Calculated properties

thermal ALD of Al3Ta on Al-terminated Al3Ta(110) from Ta((CH3)3CN)(N(CH3)2)3, then AlI3, then H2, doses: 10 Pa for 2 s then 100 Pa for 10 s then 100 Pa for 10 s, with 5 s purges | a mean-field microkinetic model on r2SCAN+rVV10//rev-vdW-DF2 (worse than guessing on published processes) (remark: this model missed its lab check; growth from the precursor alone may be false; the model has no sink for the precursor's carbon, so any that stays limits growth; some by-products' volatility is assumed; saturation is unsure, as dense layers rebuild the surface; no growth of Al3Ta, with solid AlN favoured; that may be false, as this functional puts deposition too far uphill) | net Al GPC at 200 °C 0.00 atoms/nm² | net Ta GPC at 200 °C 0.00 atoms/nm²
thermal ALD of CuAl on Al/Cu-terminated η2-CuAl(001) (axes b < c < a) from Cu(hfac)(cod), then Al(CH3CH(CH2)CH3)3, doses: 10 Pa for 2 s then 100 Pa for 10 s, with 5 s purges, cod: 1,5-cyclooctadiene, hfac: hexafluoroacetylacetonate | a mean-field microkinetic model on optB88-vdW//rev-vdW-DF2 (worse than guessing on published processes) (remark: this model missed its lab check; the precursor already loosens a ligand as it lands; the model has no sink for the precursor's carbon, so any that stays limits growth; saturation is unsure, as dense layers rebuild the surface; no growth of CuAl, with solid Al2O3 favoured; that may be false, as this functional puts deposition too far uphill; the co-reactant alone keeps depositing its own metal; not yet steady) | net Al GPC at 300 °C 0.035 atoms/nm² | net Cu GPC at 300 °C 0.00 atoms/nm²
thermal ALD of CuAl2 on Al/Cu-terminated θ-CuAl2(101) from Cu(acac)2, then AlH3(N(CH3)3), doses: 10 Pa for 2 s then 100 Pa for 10 s, with 5 s purges, acac: acetylacetonate | a mean-field microkinetic model on optB88-vdW//rev-vdW-DF2 (worse than guessing on published processes) (remark: this model missed its lab check; growth from the precursor alone may be false; the precursor already loosens a ligand as it lands; the model has no sink for the precursor's carbon, so any that stays limits growth; saturation is unsure, as dense layers rebuild the surface; the cycles deposit an excess of the co-reactant's metal, off the film's composition, with solid Al2O3 favoured; the co-reactant alone keeps depositing its own metal; not yet steady) | net Al GPC at 200 °C 2200 atoms/nm² | net Cu GPC at 200 °C 0.23 atoms/nm² | net Al GPC at 400 °C 1e+06 atoms/nm² | net Cu GPC at 400 °C 0.91 atoms/nm²
thermal ALD of NiAl on Al-terminated NiAl(100) from Ni(iPr-dad)2, then Al(CH3)2Cl, then H2, doses: 10 Pa for 2 s then 100 Pa for 10 s then 100 Pa for 10 s, with 5 s purges, iPr-dad: 1,4-diisopropyl-1,4-diazabutadiene | a mean-field microkinetic model on RPBE//rev-vdW-DF2 (worse than guessing on published processes) (remark: this model missed its lab check; the model has no sink for the precursor's carbon, so any that stays limits growth; some by-products' volatility is assumed; saturation is unsure, as dense layers rebuild the surface; the cycles deposit an excess of the co-reactant's metal, with solid C favoured; the co-reactant alone keeps depositing its own metal) | net Al GPC at 400 °C 59 atoms/nm² | net Ni GPC at 400 °C 0.00 atoms/nm²
thermal ALD of RuAl on Al/Ru-terminated RuAl(110) from [RuCl2(CO)3]2, then Al(CH3CH(CH2)CH3)3, doses: 10 Pa for 2 s then 100 Pa for 10 s, with 5 s purges | a mean-field microkinetic model on rev-vdW-DF2 (worse than guessing on published processes) (remark: this model missed its lab check; growth from the precursor alone may be false; the model has no sink for the precursor's carbon, so any that stays limits growth; self-limited growth, off the film's composition, with solid C favoured; the amount may depend on the film's assumed reach; growth that counts as self-limited may still rise with the dose) | net Al GPC at 300 °C 46 atoms/nm² | net Ru GPC at 300 °C 30 atoms/nm²